Computed values

RPBE run on RhAl (space group Pm-3m), in tension along [111], other stresses relaxed (remark: the same calculation in r2SCAN missed its lab check; in r2SCAN an instability sets in before the peak) finished: ideal tensile strength (first peak of the true stress) = 18.8 GPa
DFT-PBEsol run on TiN (space group Fm-3m), periodically ordered alloy containing 1 S_N per 8 N lattice sites, neutral Ti8N7S cell of symmetry Fm-3m, in tension along [100], other stresses relaxed (remark: not checked against measurements; earlier instabilities weren't tested; the pure host has one before its peak) finished: ideal tensile strength (first peak of the true stress) = 30.9 GPa, engineering tensile strain at the peak stress = 15 %, change in the ideal tensile strength from the pure host's = -7.1 %
DFT-PBEsol run on W (space group Im-3m), periodically ordered alloy containing 1 S_W per 16 W lattice sites, P4mm W15S cell, zero net charge, [100] tensile loading, transverse and shear stresses relaxed (remark: not checked against measurements; the cell distorts with no load, and only one orientation of that was followed; earlier instabilities weren't tested) finished: ideal tensile strength (first peak of the true stress) = 22.8 GPa, engineering tensile strain at the peak stress = 11.2 %, change in the ideal tensile strength from the pure host's = -23.4 %
DFT-r2SCAN run on BeTe (space group F-43m), under [110] uniaxial tensile stress (remark: this method missed its lab check) finished: ideal tensile strength (first peak of the true stress) = 11.7 GPa, ratio of the ideal strength to the Young's modulus = 0.109
DFT-r2SCAN run on PdSi (space group Pnma), MnP structure with b < a < c, under uniaxial tensile stress in the [001] direction (remark: this method missed its lab check) finished: ideal tensile strength (first peak of the true stress) = 11.7 GPa, ratio of the ideal strength to the Young's modulus = 0.085
DFT-r2SCAN run on HfN (space group Fm-3m), under [110] uniaxial tensile stress (remark: this method missed its lab check; in r2SCAN an instability sets in before the peak) finished: ideal tensile strength (first peak of the true stress) = 47.9 GPa, ratio of the ideal strength to the Young's modulus = 0.123
RPBE run on Σ3 [1-10] symmetric tilt boundary on (112) planes in NiAl with the CsCl structure, T = 0 K, tension ⊥ GB, fixed transverse cell, 44-site bicrystal, min. width 4.0 Å, GB–GB distance 13 Å, E_cut = 450 eV (remark: not checked against measurements; usually a few % past an instability) finished: ideal tensile strength (the highest normal stress) = 20.3 GPa
DFT-PBEsol run on a perfect crystal of fcc Cu, pulled normal to (513) at 0 K with the lateral lattice held and no shear, in its smallest cell, which allows no slip (remark: not checked against measurements) finished: ideal tensile strength (the highest normal stress) = 23.3 GPa
RPBE run on GaAs (space group F-43m), ordered alloy with C on 1 of 8 Ga sites, neutral Ga7CAs8 cell of symmetry F-43m, in tension along [111], other stresses relaxed (remark: not checked against measurements; the structure may change to another form before the highest stress; earlier instabilities weren't tested; the guest probably rearranges at a first, lower peak) finished: ideal tensile strength (a later, higher peak of the true stress) = 6.91 GPa
DFT-r2SCAN run on perfect crystal of C11b WSi2, pulled normal to (112) at 0 K with the lateral lattice held and no shear, in its smallest cell, which allows no slip (remark: not checked against measurements) finished: ideal tensile strength (the highest normal stress) = 37.0 GPa
DFT-r2SCAN run on AlN (space group F-43m), under [100] uniaxial tensile stress (remark: this method missed its lab check; in r2SCAN an instability sets in before the peak) finished: ideal tensile strength (first peak of the true stress) = 98.5 GPa, ratio of the ideal strength to the Young's modulus = 0.497
DFT-r2SCAN run on ZrB2 (space group P6/mmm), AlB2 prototype, [10-10] tensile loading, all other stresses zero (remark: this method missed its lab check) finished: ideal tensile strength (first peak of the true stress) = 30.8 GPa, ratio of the ideal strength to the Young's modulus = 0.057